Formula & Symmetry & Case & Theory & Remark & Result \\
\hline
wurtzite GaN with Be on 4.17% of the cation sites and Zr on 4.17% of the cation sites & - & stress-free, one quasi-random Ga44Be2Zr2N48 cell & r2SCAN+rVV10 & not checked against measurements & κ$_⊥$ (static, perpendicular to c, fixed strain) 9.94; c-axis static dielectric constant, strain-clamped 11.17 \\
non-crystalline Ga-Zn oxide of metal composition Ga:Zn = 1:5 & - & O atom (bonded to 4 Zn; 2.99 Å from the defect) at an O vacancy with one H 2.1 Å away (charge -1; as H on metal; the missing O was bonded to 1 Ga and 2 Zn; the metals nearest to the vacant site are Ga at 1.4 Å, Zn at 1.7 Å, Zn at 1.7 Å, Zn at 2.9 Å and Ga at 3.2 Å) & HSE06 on r2SCAN geometries & such values missed their lab check; a learned potential made the glass; metals trap two of the electrons, and in HSE06 such forms are almost never as stable as charge +1 & C_Q (e²qQ/h) of ¹⁷O -1.73 MHz \\
cubic boron arsenide & - & Ni$_{\mathrm{B}}$, net spin 2 μB at charge -1 and 1 μB at charge -2 & r2SCAN + one-dimensional multiphonon theory with HSE06 coupling & such values missed their lab check badly, and real capture can be far faster & direct multiphonon electron capture cross-section at room temperature, charge state -1 2.8e-18 cm² \\
SnF$_4$ (001) surface & - & reaction Sn(tfac)* + F* + Htfac(g) → Sn(tfac)2* + HF(g) (tfac = trifluoroacetylacetonate) at a top Sn atom (originally bonded to 6 F), 1.65 nm² cell & HSE06-D3(BJ)//r2SCAN+rVV10 & not checked against measurements & reaction energy of ligand uptake 0.28 eV \\
initially bare a-HfO$_2$ with 5.0 HBr adsorbed per nm² & - & 1.20 nm² cell & HSE06//r2SCAN+rVV10 & a rebuilt layer, which a real surface needn't reach; one patch of a glass that a learned potential made & change in the vacuum level from the unmodified surface, with potentials aligned deep in the slab 0.36 eV \\
bare NiAl(110) & - & ordered monolayer of the alcohol C18H38O (R-OH → RO* + ½ H2, R = octadecyl) & BEEF-vdW on rev-vdW-DF2 geometries & not checked against measurements; a small difference, which magnifies errors & ΔE per added molecule (3.46 → 4.33 molecules/nm², ΔE < 0 favorable) -1.7 eV \\
the aqueous cleavage of the Si-O bond of Si(OH)F2-OSiH3 (a cluster model of SiO2) by HF & - & 2 further explicit waters, etchant at 1 mol/L, associative path & PBE0-D3(BJ)/SMD//B3LYP-D4 & this method missed its lab check & largest free energy barrier at 25 °C measured from the reactants or any preceding minimum 38.8 kJ mol⁻¹; lg(k/s⁻¹) per bond from Eyring theory at 25 °C and c(etchant) = 1 mol/L 6.0 \\
reaction MoO2(acac)2* → MoO2(acac)* + acac* on Mo(110) precovered with 24.0 B per nm² & - & 1.75 nm² cell, acac: acetylacetonate & harmonic transition-state theory on rev-vdW-DF2 & this method missed its lab check on clean surfaces' barriers; a ligand has nearly left the adsorbed molecule; the search may have missed a lower arrangement of the layer; the saddle is mainly another motion than the bond's breaking; may be too fast, as any rise to the separated fragments isn't counted & log10 of the forward rate constant in s⁻¹ at 200 °C 0.5; log10 of the forward rate constant in s⁻¹ at 300 °C 2.8; log10 of the forward rate constant in s⁻¹ at 400 °C 4.4 \\
diffusion of the pair of substitutional O and a vacancy on N sites along the (11-22) twin boundary in WC-type TaN & - & - & RPBE & not checked against measurements & migration barrier E$_m$, [1$\bar{1}$00] direction 2.42 eV; migration barrier E$_m$, [11$\bar{2}$$\bar{3}$] direction 2.31 eV; minimum migration barrier over directions, relative to the bulk value -1.21 eV; migration barrier in the easiest direction minus the bulk's, plus the segregation energy -3.48 eV \\
Cu(111) with no preadsorbed species & - & band of the rock of CH3 bonded to N (the highest in wavenumber of 3 such; one mode per cell) at the reacting site after the step SiMe3(NMe2) → SiMe3* + NMe2*, 0.9 nm² cell & r2SCAN+rVV10 & the product may have lower forms & fraction of the band's vibrational character from the assigned motion 78 % \\
hydroxylated rutile SnO2(110), with 4.7 terminal OH and 4.7 bridging OH per nm² & - & ordered monolayer of the silanetriol C18H40O3Si (O-H* + R-Si(OH)3 → O-Si(OH)2R* + H2O, R = octadecyl) & r2SCAN+rVV10 on rev-vdW-DF2 geometries & this kind of calculation missed its lab check; sensitive to the slab's thickness; the silanes aren't cross-linked & surface coverage giving the lowest energy per molecule, out of 3.11 and 4.66 3.11 molecules/nm² \\
initially unpassivated gold (111) surface with chlorine adsorbed to an areal density of 6.9 atoms/nm² & - & 0.87 nm² cell & rev-vdW-DF2//r2SCAN+rVV10 & a rebuilt layer, which a real surface needn't reach; r2SCAN+rVV10 missed its lab check on level shifts & electron work function 6.20 eV; ΔΦ relative to the unmodified surface 0.75 eV \\
alpha-germanium selenide & - & Be$_{\mathrm{Ge}}$, in the growth that favours it most, with chemical potentials relative to the elements of -1.44 eV for Be and 0 eV for Ge & r2SCAN+rVV10 with HSE06 band edges & the defect may not keep this charge in a larger cell; not checked against measurements & formation energy E$_f$ of the defect with charge +2 for a Fermi level at the top of the valence band 1.83 eV; formation energy E$_f$ of the defect with charge +1 for a Fermi level at the top of the valence band 1.54 eV \\
non-crystalline Ga-Zn oxide of metal composition Ga:Zn = 5:1 & - & O atom (bonded to 3 Ga; 2.43 Å from the defect) at an O vacancy holding two H (charge 0; as two H on metals; the missing O was bonded to 3 Ga; nearest metals Ga at 1.7 Å, Ga at 1.9 Å, Ga at 2.3 Å, Ga at 3.3 Å and Ga at 3.4 Å) & LAK on r2SCAN geometries & such values missed their lab check; a learned potential made the glass & C_Q (e²qQ/h) of ¹⁷O 5.90 MHz \\
non-crystalline Ga-Zn oxide of metal composition Ga:Zn = 1:1 & - & O atom (bonded to 3 Ga at 1.82 to 1.86 Å), defect-free, quenched sample 7 & r²SCAN & such values missed their lab check; a learned potential made the glass & C_Q (e²qQ/h) of ¹⁷O 5.39 MHz; asymmetry parameter of the nuclear quadrupole interaction 0.62 \\
TaTiN$_2$ & I4$_1$/amd & diffusion of N-site Ag via N vacancies, an ordered alloy & r²SCAN & this method missed its lab check & activation energy of diffusion at a fixed vacancy concentration 2.57 eV \\
Ni(acac)2 adsorbed on Ni/Si-terminated NiSi(010) (axes b < a < c) & - & acac: acetylacetonate & rev-vdW-DF2 & this method missed its lab check on binding energies & harmonic Gibbs free energy of adsorption at 10 Pa and 200 °C -2.30 eV; harmonic Gibbs free energy of adsorption at 10 Pa and 300 °C -1.99 eV; harmonic Gibbs free energy of adsorption at 10 Pa and 400 °C -1.68 eV \\
the reaction CHNH* → HCN* + H* on Pt(111) & - & - & rev-vdW-DF2 & this method missed its lab check & forward activation barrier from the adsorbed reactant 1.31 eV \\
amorphous oxide with a metal composition of In:Ga:Zn = 2:1:3 & - & Zn atom (bonded to 4 O; 3.72 Å from the defect) at interstitial H (charge -1; as a hydroxyl; nearest metals Zn at 2.1 Å, Zn at 2.3 Å, Zn at 2.4 Å, In at 2.5 Å and In at 2.7 Å) & r²SCAN & not checked against measurements; a learned potential made the glass; the structure isn't a minimum in HSE06; metals trap two of the electrons, and in HSE06 such forms are almost never as stable as charge +1; includes a lasting rearrangement of the glass; without the cell's charged background, about 0.2 eV higher per unit of positive charge; with the core hole its sign may differ & initial-state Zn 1s core-level binding energy shift relative to the Zn average in the defect-free film -0.45 eV; Zn 1s BE shift (initial state only, same atom, defective minus pristine) -0.01 eV \\
dissociation of adsorbed Si$_3$H$_8$ into adsorbed SiH$_3$SiHSiH$_3$ and H on CH$_2$CHCH$_2$-precovered Co/Si-terminated CoSi(100) (3.4 CH$_2$CHCH$_2$/nm²) & - & 1.17 nm² cell & optB88-vdW//rev-vdW-DF2 & the same calculation in rev-vdW-DF2 missed its lab check on clean surfaces' barriers; the layer rearranges into a higher form than its reference, and a lower one may exist; it may split as it lands & forward activation barrier from the adsorbed reactant 0.51 eV \\
Ga_Si near the SiO$_2$/Al$_{0.25}$Ga$_{0.75}$N polar-face interfaces & - & 1.2 Å into the amorphous SiO2 from interface 2, the N face, (000-1), of Al0.25Ga0.75N against SiO2, at a site bonded to 1 N + 3 O & HISS & one site in one model; includes a wider rearrangement of the stack; involves a charge at which the stack's own anions bond to each other; the same calculation in HSE06 missed its lab check & (+1/-1) charge transition level above the VBM of Al$_{0.25}$Ga$_{0.75}$N 1.81 eV \\
amorphous In-Ga-Zn oxide (In:Ga:Zn = 1:4:1) & - & Ga atom (bonded to 5 O; 2.87 Å from the defect) at an O vacancy holding two H (charge 0; as two H on metals; the missing O was bonded to 1 In, 1 Ga and 1 Zn; nearest metals Zn at 2.1 Å, Ga at 2.2 Å, In at 2.6 Å, Ga at 2.8 Å and Zn at 3.1 Å) & LAK on r2SCAN geometries & such values missed their lab check; a learned potential made the glass & C_Q (e²qQ/h) of ⁷¹Ga 23.4 MHz \\
La-doped polar orthorhombic ZrO$_2$ (Pca2₁) with La on 6.25% of cation sites and charge-compensating vacancies on 1.56% of O sites & - & (111) film at +2% biaxial strain, one quasi-random Zr30La2O63 cell, uniform polarization reversal with oxygen crossing the cation planes, through Pbcm & LDA & the same calculation in r2SCAN+rVV10 missed its lab check; real films switch at far lower fields & E$_c$,int from the path's maximum slope, forward direction 17.4 MV/cm; backward intrinsic coercive field (maximum-slope estimate from the switching path) 15.9 MV/cm \\
substitutional Ge on the Si site near the Si$_3$N$_4$ surface covered with SiO$_2$ & - & 0.9 Å into the amorphous SiO2 from interface 2, at a site bonded to 1 N + 3 O & HSE06 & one site in one model & net spin magnetic moment in charge state -1 1 μ_B; distance from the Ge atom to its nearest bonded neighbor, O, in the -1 charge state 1.810 angstrom; partial charge of the germanium atom from intrinsic atomic orbitals, charge state -1 1.14 e; max. Hirshfeld spin per atom (Ge, q = -1) 0.52 μ_B \\
H$_3$PO$_4$-assisted hydrolysis of the Si-O bond of Si(CF$_3$)(OH)$_2$-OSiH$_3$ in water (cluster model of a low-k film or silane monolayer) & - & 3 further explicit waters, etchant at 1 mol/L, associative path & ωB97M-V/SMD//B3LYP-D4 & this method missed its lab check & Gibbs energy ΔG at 25 °C of the third intermediate (an adduct) referenced to infinitely separated reactants 46.3 kJ mol⁻¹; Gibbs free energy of the fourth transition state (Si-O bond cleavage) relative to the separated reactants at 25 °C 48.4 kJ mol⁻¹; ΔG of the product complex vs. separated reactants (25 °C) 29.8 kJ mol⁻¹ \\
gaseous BH(OtBu) & - & name: (tert-butoxo)hydridoboron & binary-encounter-Bethe (BEB) theory on G0W0 levels//ωB97X-D3(BJ) & not checked against measurements & electron-impact ionisation rate coefficient for Maxwellian electrons at kT = 2 eV 4.2e-16 m³/s; electron-impact ionisation rate coefficient for Maxwellian electrons at kT = 3 eV 2.9e-15 m³/s; electron-impact ionisation rate coefficient for Maxwellian electrons at kT = 5 eV 1.9e-14 m³/s; electron-impact ionisation rate coefficient for Maxwellian electrons at kT = 10 eV 1e-13 m³/s \\
Si (silicon) & - & Pt$_{\mathrm{Si}}$–Bi$_{\mathrm{Si}}$ complex, charge 0, spin 1/2, about Cs symmetry, nucleus: Si with 3 Si at 2.34 Å and 1 Bi at 2.62 Å, 4.34 Å from the atom with the most spin, mean of 2 alike & PBEsol on HSE06 geometries & the ground state is unsure & integrated spin magnetization in the atom's Voronoi volume 0.043 electrons \\
NbB2 & P6/mmm & Ta migration by the vacancy mechanism, on Nb's site, paired with a vacancy of Nb & optB86b-vdW on r2SCAN geometries & the same calculation in r2SCAN missed its lab check & activation energy of diffusion at a fixed vacancy concentration 6.15 eV \\
layered hexagonal (held flat) ZnO with Y on 4.17% of the cation sites and compensating vacancies on 2.08% of the cation sites & - & stress-free, one quasi-random Zn45Y2O48 cell & r2SCAN+rVV10 & - & mean Bader net atomic charge on zinc 1.31 e; mean Bader net atomic charge on yttrium 2.18 e; mean Bader net atomic charge on oxygen -1.32 e \\
α-cristobalite SiO$_2$(101) surface with 4.9 single silanols/nm² & - & etch step (*CH2)2(*O)SiF + H2O(g) → (*CH2)2SiF(OH) + *OH (H2O breaking the Si-O back bond; CH2 in place of two of the site's O neighbours), 1.63 nm² cell & HSE06-D3(BJ)//r2SCAN+rVV10 & - & calculated thin-slab bandgap (before the etch step, surface states included) 7.10 eV; energy of the highest occupied state of the initial slab, referenced to vacuum -8.38 eV; energy of the lowest unoccupied state of the initial slab, referenced to vacuum -1.28 eV; calculated band gap of the thin slab at the transition state, including surface states 6.83 eV; calculated post-reaction thin-slab bandgap (products adsorbed, surface states included) 7.15 eV \\
CH$_3$ on PF$_3$/Rh(111) at a precoverage of 3.0 PF$_3$/nm² & - & 1.01 nm² cell & rev-vdW-DF2 & this method missed its lab check on clean surfaces & E$_{ads}$ (negative if bound) -2.12 eV; weakening of adsorption relative to the clean surface (positive if weaker) 0.01 eV \\
amorphous TiSi2O6 & - & one CO2 molecule, at one cell's bottleneck, in a ring of 2 Ti, 4 Si and 6 O atoms, centred 2.3 Å from the nearest atom of the undisturbed glass, closest contact C to O 2.51 Å, at the transition state & r2SCAN+rVV10 & a learned potential made the glass; bonds of the glass change; for the intact gas, which may also react with the glass & highest harmonic frequency of the guest (host atoms fixed) 2390 cm-1; 2nd highest harmonic vibrational wavenumber of the guest in the rigid glass 1340 cm-1; 3rd highest harmonic vibrational wavenumber of the guest in the rigid glass 620 cm-1; 4th highest harmonic frequency of the guest (host atoms fixed) 610 cm-1; 5th highest harmonic frequency of the guest (host atoms fixed) 270 cm-1; 6th highest harmonic frequency of the guest (host atoms fixed) 210 cm-1 \\